When the reaction C2H2* → CHC* + H* on Sc/Si-terminated ScSi(010) (axes c < a < b) is calculated with rev-vdW-DF2, the C-H distance in the transition state (breaking bond) is 1.70 Å, the magnitude of the transition state's imaginary frequency (rigid slab) is 809 cm-1, the net Bader charge on the adsorbate in the transition state is -2.18 e and the zero-point correction to the forward barrier is -0.20 eV.
When Ir(hfac)(CO)$_2$* → Ir(CF$_3$C(O)CC(CF$_3$)O)(CO)$_2$* + H* on Ir(111) + 4.3 C$_2$H$_5$/nm² (1.61 nm² cell, hfac: hexafluoroacetylacetonate) is calculated with rev-vdW-DF2 (remark: the barrier may be too high, as the path starts above the reactants' lowest state), the C-H distance in the transition state (breaking bond) is 1.50 Å, the magnitude of the transition state's imaginary frequency (rigid slab) is 1047 cm-1, the net Bader charge on the adsorbate in the transition state is -0.86 e and the zero-point correction to the forward barrier is -0.23 eV.
We ran rev-vdW-DF2 on the reaction MoHCp(CO)3* + O* → MoH(cyclo[CCHCHCHCH])(CO)3* + OH* on Mo(110) precovered with 11.4 O per nm² (simulation cell of 1.75 nm² in the surface plane) (remark: the layer has a lower arrangement that the search missed; the barrier may be far too high, as the path may not begin at the reactant's lowest pose; the layer rearranges into a higher form than its reference, and a lower one may exist) and found that its C-H distance in the transition state (breaking bond) is 1.39 Å, its H-O distance in the transition state (forming bond) is 1.26 Å, its magnitude of the transition state's imaginary frequency (rigid slab) is 1350 cm-1, its net Bader charge on the adsorbate in the transition state is -1.94 e and its zero-point correction to the forward barrier is -0.12 eV.
When the reaction Cu(hfac)(cod)* → Cu(cyclo[CH2CH2CHCHCH2CHCHCH])(hfac)* + H* on Al/Cu-terminated θ-CuAl2(101) (cod: 1,5-cyclooctadiene, hfac: hexafluoroacetylacetonate) is calculated with rev-vdW-DF2 (remark: it probably has a faster way to split; further bonds break past the saddle), the C-H distance in the transition state (breaking bond) is 1.61 Å, the magnitude of the transition state's imaginary frequency (rigid slab) is 1011 cm-1, the net Bader charge on the adsorbate in the transition state is -2.27 e and the zero-point correction to the forward barrier is -0.22 eV.
When *CH3N(C)CH2CNC → *CH3N(C)CHCNC + *H over Co(0001) is calculated with rev-vdW-DF2, the C-H distance in the transition state (breaking bond) is 1.56 Å, the magnitude of the transition state's imaginary frequency (rigid slab) is 963 cm-1, the net Bader charge on the adsorbate in the transition state is -1.37 e and the zero-point correction to the forward barrier is -0.16 eV.
When the reaction C6H6* → cyclo[CCHCHCHCHCH]* + H* on Ru/Si-terminated CsCl-type RuSi(110) precovered with 14.4 Si per nm² (simulation cell of 0.97 nm² in the surface plane) is calculated with rev-vdW-DF2, the C-H distance in the transition state (breaking bond) is 1.34 Å, the magnitude of the transition state's imaginary frequency (rigid slab) is 728 cm-1, the net Bader charge on the adsorbate in the transition state is -0.49 e and the zero-point correction to the forward barrier is -0.18 eV.
We ran rev-vdW-DF2 on the reaction hfac* → CF3C(O)CC(CF3)O* + H* on Al/Cu-terminated η2-CuAl(001) (axes b < c < a) (hfac: hexafluoroacetylacetonate) (remark: a much lower path may exist) and found that its C-H distance in the transition state (breaking bond) is 1.56 Å, its magnitude of the transition state's imaginary frequency (rigid slab) is 1170 cm-1, its net Bader charge on the adsorbate in the transition state is -2.01 e and its zero-point correction to the forward barrier is -0.20 eV.
We ran rev-vdW-DF2 on the cod* + O* → cyclo[CH$_2$CH$_2$CHCHCH$_2$CHCHCH]* + OH* step on a Pt(111) slab (cod: 1,5-cyclooctadiene) and found that its C-H distance in the transition state (breaking bond) is 1.32 Å, its H-O distance in the transition state (forming bond) is 1.25 Å, its magnitude of the transition state's imaginary frequency (rigid slab) is 1047 cm-1, its net Bader charge on the adsorbate in the transition state is -0.36 e and its zero-point correction to the forward barrier is -0.13 eV.
We ran rev-vdW-DF2 on the reaction cyclo[CH2CH2CH2CHCH]* → cyclo[CH2CH2CHCHCH]* + H* on Rh(100) and found that its C-H distance in the transition state (breaking bond) is 1.43 Å, its magnitude of the transition state's imaginary frequency (rigid slab) is 669 cm-1, its net Bader charge on the adsorbate in the transition state is -0.02 e and its zero-point correction to the forward barrier is -0.13 eV.
When the reaction CH3NHCH* → CH3NHC* + H* on Co/Si-terminated CoSi2(110) is calculated with rev-vdW-DF2, the C-H distance in the transition state (breaking bond) is 1.57 Å, the magnitude of the transition state's imaginary frequency (rigid slab) is 665 cm-1, the net Bader charge on the adsorbate in the transition state is -0.55 e and the zero-point correction to the forward barrier is -0.16 eV.
We ran rev-vdW-DF2 on the reaction iPr-amd* → CH3CH(CH2)NC(CH3)NCH(CH3)CH3* + H* on Ni/Si-terminated NiSi(010) (axes b < a < c) (iPr-amd: N,N'-diisopropylacetamidinate) and found that its C-H distance in the transition state (breaking bond) is 1.67 Å, its magnitude of the transition state's imaginary frequency (rigid slab) is 893 cm-1, its net Bader charge on the adsorbate in the transition state is -1.07 e and its zero-point correction to the forward barrier is -0.15 eV.
We ran rev-vdW-DF2 on the surface step Ru(p-cymene)(1,3-chd)* → Ru(cyclo[C(C(CH$_3$)$_2$)CHCHC(CH$_3$)CHCH])(1,3-chd)* + H* on CO-precovered Ru(0001) (5.7 CO nm⁻²) (1.59 nm² cell, chd: 1,3-cyclohexadiene, cymene: p-cymene) and found that its C-H distance in the transition state (breaking bond) is 1.53 Å, its magnitude of the transition state's imaginary frequency (rigid slab) is 859 cm-1, its net Bader charge on the adsorbate in the transition state is 0.12 e and its zero-point correction to the forward barrier is -0.14 eV.
When the surface reaction W(CH$_3$)$_6$* + O* ⟶ W(CH$_2$)(CH$_3$)$_5$* + OH* on the W(110) slab is calculated with rev-vdW-DF2, the C-H distance in the transition state (breaking bond) is 1.60 Å, the H-O distance in the transition state (forming bond) is 1.11 Å, the magnitude of the transition state's imaginary frequency (rigid slab) is 624 cm-1, the net Bader charge on the adsorbate in the transition state is -1.22 e and the zero-point correction to the forward barrier is -0.14 eV.